First-principles data

At the HSE06 on r2SCAN geometries level, an O atom (neighbours Ga at 1.83 Å (which has 4 O), Zn at 2.16 Å (5 O), Zn at 2.18 Å (5 O), In at 2.19 Å (5 O); 3.35 Å from the defect) at an O vacancy (charge +2; the missing O was bonded to 2 In and 2 Zn; nearest metals Zn at 1.7 Å, In at 2.6 Å, Ga at 3.0 Å, Zn at 3.1 Å and Zn at 3.2 Å) in a-In–Ga–Zn–O with cation ratio In:Ga:Zn = 1:1:2 (remark: such values missed their lab check; a learned potential made the glass; includes a lasting rearrangement of the glass) shows a ¹⁷O quadrupole coupling C_Q (eQV_zz/h) of 3.53 MHz and an EFG tensor asymmetry of 0.67.
At the transition-state theory on HSE06-D3(BJ)//r2SCAN+rVV10 level, the reaction RuO4 → RuO4 (which only trades O with the surface, and is left with no bond to it) on amorphous SiO2 with Si-bound CH3 groups at an areal density of 4.1 nm⁻² (1.45 nm² supercell, gas pressure 10 Pa) (remark: r2SCAN+rVV10 missed its lab check on sticking probabilities; a lower path may exist; a lower, reacted state exists; may include the release of crowding strain; one patch of a glass that a learned potential made; the saddle may be that of another motion; the slab may have a lower form; with estimated vibrations) shows a common logarithm of the forward reaction rate coefficient (per second, from the adsorbed state) at 250 °C of -14.0.
According to r2SCAN-D4/SMD//B3LYP-D4, the aqueous oxidation of the Ge-Ge bond of GeF3-GeH3 (a cluster model of germanium) by HO2⁻ (3 further explicit waters, etchant at 1 mol/L, multistep oxidation) (remark: this method missed its lab check; in ωB97M-V/SMD it lies below a neighboring minimum, so is no barrier from that side) has a Gibbs energy at 25 °C of the second transition state, where the germanium–oxygen bond forms, referenced to infinitely separated reactants of -34.5 kJ mol⁻¹ and a fourth transition-state free energy with respect to infinitely separated reactants (2 hydrogen transfers, 25 °C) of -10.9 kJ mol⁻¹.
According to PBEsol at r2SCAN's lattice, interstitial O in C [Fd-3m] (charge 0, C2 symmetry) has a mean O–C distance (defect O to 2 C neighbours) of 1.272 Å.
According to PBE0-D3(BJ), the gas-phase reaction Nb(OiPr)5 → Nb(OH)(OiPr)4 + propene (remark: not checked against measurements) has a H_TS − H_reactants at 298 K, single step of 223.5 kJ mol⁻¹ and an entropy of activation at 298 K and 1 bar (one step) of -3 J/(mol K).
At the CCSD(T)//ωB97X-D3(BJ) level, vapor-phase Mn(O2CH) splitting into one manganese atom and O2CH (remark: not checked against measurements) shows a BDE at 0 K of 3.95 eV.
According to r2SCAN+rVV10, the reaction 2 N (adatoms) → N2(g) (desorption of a group V dimer) at two adatoms in neighbouring hollows (bare N and bare N) on clean InN(0001) with N adatoms (not counting the cost of moving one adatom there from the 2×2 pattern, 1.30 nm² cell) (remark: not checked against measurements; a spin crossing wasn't calculated) has a ΔE‡ of 1.95 eV and a reverse barrier from the adsorbed products of 4.58 eV.
According to r2SCAN+rVV10, ZrO2 (polar orthorhombic, No. 29) doped with In and Ta on 12.5% and 12.5% of the cation sites respectively (fully relaxed, one Zr24In4Ta4O64 special quasirandom structure (SQS), single-domain, x_1 along the long axis and x_3 along P, with P referenced to fluorite) (remark: not checked against measurements) has an elastic constant C44 of 84 GPa, an elastic constant C55 of 81 GPa and an elastic constant C66 of 118 GPa.
At the DFT-r2SCAN level, C on O's site next to Hf on Al's site in α-Al2O3 [R-3c] (charge +1, C1 symmetry, atom: the defect's C, with 1 O, 3 Al and 1 Hf as neighbours) shows an Einstein frequency along the stiffest axis (all other atoms fixed) of 837 cm⁻¹, a middle principal Einstein frequency of the atom with the rest of the lattice held fixed of 736 cm⁻¹ and a single-atom vibrational frequency in the softest direction with all other atoms frozen of 550 cm⁻¹.
At the HSE06 ΔSCF on r2SCAN geometries level, an O atom (neighbours Ga at 1.85 Å (which has 5 O), Zn at 1.99 Å (3 O), In at 2.10 Å (6 O); 2.76 Å from the defect) at an O vacancy holding one H (charge +1; as H on metal; the missing O was bonded to 2 In and 2 Zn; nearest metals Zn at 1.8 Å, Zn at 1.8 Å, In at 2.6 Å, In at 2.7 Å and Ga at 2.8 Å) in non-crystalline InGaZnO4 formed by cooling at 270 kelvin per picosecond (remark: not checked against measurements; a learned potential made the glass; without the cell's charged background, about 0.2 eV higher per unit of positive charge) shows a ΔBE(O 1s) relative to the O mean in the defect-free film of -0.08 eV.
According to r2SCAN + one-dimensional multiphonon theory with HSE06 coupling, a vacancy of Zn in wurtzite ZnO [P63mc] (net spin 1 μB at charge -1 and 0 μB at charge -2) (remark: from an extrapolated curve; near or past the s-wave limit, so it only shows fast capture; depends on where the coupling is taken; such values missed their lab check badly, and real capture can be far faster) has a direct NMP hole capture cross section, 300 K, charge state -2 of 3.1e-14 cm².
At the LAK on r2SCAN geometries level, an O vacancy (charge +1; the missing O was bonded to 1 In, 1 Ga and 1 Zn; nearest metals In at 1.9 Å, Zn at 2.0 Å, Ga at 2.7 Å, Zn at 3.4 Å and Ga at 3.5 Å) in amorphous In-Ga-Zn oxide (In:Ga:Zn = 1:2:1) (remark: not checked against measurements; a learned potential made the glass; it may ionize in a larger cell; this form is never the stable one in HSE06) shows an rms width of the whole ESR spectrum from In, Ga and H hyperfine coupling of 376.6 mT, a standard deviation of the full EPR spectrum due to In, Ga and H hyperfine splittings excluding the largest-contributing nucleus of 13.2 mT and a spin PR (fraction of the ~170-atom supercell) of 0.044.